DFT results

1. rhombohedral Ca3SiO5 (R3m): r2SCAN meta-GGA highest frozen-ion linear electro-optic coefficient 0.24 pm/V